strontium vanadium oxide (Sr3V2O8) (C2, #5), under biaxial strain of -1.6% in the (001) plane | GGA-PBEsol (remark: doubtful) | electron effective mass 2.03 m0
calcium mercury oxide (Ca2HgO3) (P-3m1, #164) | LDA+U | electron effective mass 0.36 m0
Ca3Ga3Si2SbO14 (P321, #150) | mBEEF | electron effective mass 0.50 m0
K4Pt2Te3Se (Cm) | GLLB-SC (remark: doubtful) | electron effective mass 0.45 m0
C6H11NO2 (P-1, #2), ε_[010] = +1%, uniaxial | r2SCAN+D3(BJ)-ATM (remark: doubtful: a label or description may not fit the structure that was computed) | electron effective mass 2.37 m0
MgLa2GeO6 (R-3, #148) | HSE | electron effective mass 1.37 m0
magnesium scandium aluminum telluride (MgScAlTe4) (I-4, #82), ε_[110] = -0.5%, uniaxial | r²SCAN | electron effective mass 0.57 m0
GeZr3SnO10 (R3m) | r²SCAN | electron effective mass 0.84 m0
CaMgPH (P63mc, #186) | GGA-PBEsol | electron effective mass 0.55 m0
KAg2PCl6 (R3, #146), under biaxial strain of +3% in the (0001) plane | vdW-DF2 | electron effective mass 0.82 m0
Cd3ZnSTe3 (R3m, #160) | r²SCAN | electron effective mass 0.11 m0
BaLuTe2Br (P4/mmm) | r²SCAN | electron effective mass 0.27 m0
CdMg7S6Se2 (P3m1) | DFT-LDA | electron effective mass 0.23 m0
HgMg3S3Te (R3m, #160) | r²SCAN | electron effective mass 0.17 m0
CsRbAg6Te4 (C2/m), -0.8% uniaxial strain along [001] | r²SCAN | electron effective mass 0.68 m0
Cd3Pb3S2Se4 (P3m1, #156) | r²SCAN | electron effective mass 0.87 m0
beta-TeO2 (Pbca, #61), under biaxial strain of -1.5% in the (001) plane | AK13 | electron effective mass 0.66 m0
calcium tungsten oxide (Ca3WO6) (P21/c, #14), under biaxial strain of +0.5% in the (100) plane | GGA-PBEsol | electron effective mass 1.09 m0
C22H24S2 (P-1, #2) | r²SCAN (remark: doubtful) | electron effective mass 4.44 m0
cesium silver oxide (CsAgO2) (Pmmm, #47) | GGA-PBEsol | electron effective mass 0.78 m0
Si3TeO8 (C2, #5) | r²SCAN | electron effective mass 1.54 m0
SnB2O3F2 (P31m, #157) | TASK | electron effective mass 1.31 m0
Ga2AlBN4 (Pm) | GGA-PBEsol | electron effective mass 0.31 m0
strontium yttrium fluoride (SrYF5) (C2/c, #15) | BLYP | electron effective mass 0.90 m0
Mg5OSe4 (Immm) | MS2 | electron effective mass 0.22 m0
AgAlGeO4 (I-4), +1.2% biaxial strain in the (001) plane | SCAN | electron effective mass 0.49 m0
InGa7Se5S3 (P3m1, #156), under biaxial strain of -4.5% in the (0001) plane | rev-vdW-DF2 | electron effective mass 0.57 m0
potassium scandium indium bromide (KScIn2Br6) (R3, #146) | OFR2 (remark: doubtful) | electron effective mass 2.94 m0
AsNO (I212121, #24) | GGA-PBEsol | electron effective mass 0.49 m0
Sc3SbSe2Te4 (Pm, #6) | DFT-LDA | electron effective mass 0.66 m0
InVO4 (Cmcm), +3% biaxial strain in the (001) plane | AM05 (remark: doubtful) | electron effective mass 1.93 m0
lead magnesium zinc telluride (PbMgZn2Te4) (P3m1, #156) | r²SCAN | electron effective mass 0.71 m0